B3LYP predicts that CaCl₂ (P4₂/mnm) has a calculated band gap of 7.21 eV. In experiments on CaCl2 (Pnnm), the band gap is 10.5 eV (single crystal, XPS and quantum yield).

DFT (PBEsol) gives WC-type TaC (P6̄m2) a density of states at the Fermi level of 0.804 states/eV per atom and a mean Fermi velocity of 3.866 10⁵ m/s.

PW91 predicts that ordered Si₀.₅Ge₀.₅O₂ (P2₁) (biaxially strained by -3% in the (001) plane) has a mean electron mass of 0.62 m_e.

HSE06@PBE predicts that ordered Ge₀.₁₂₅Si₀.₈₇₅C (P3m1) has a calculated band gap of 2.78 eV.

MACE-MPA-0 (machine-learned potential) predicts that ordered InTe₀.₅S₀.₅ (Fmmm) ([100], [010] shear strain component = +1.2%) has an energy relative to the unstrained cell of 0.011 meV/atom and a shear stress of 0.016 GPa.

optB88-vdW gives WTaGeSi₃ (Cm) an energy of formation of -0.08 eV/atom.

PET-MAD-S 1.6 (machine-learned potential) gives Ta2Ti3CN4 (Cm) a shear modulus (Hill average) of 162.7 GPa and a Young's modulus (Hill average) of 401.1 GPa.

DFT (PBEsol) gives GeFe2O4 (Fd-3m) (spins ferromagnetic) an energy of formation of -1.33 eV/atom.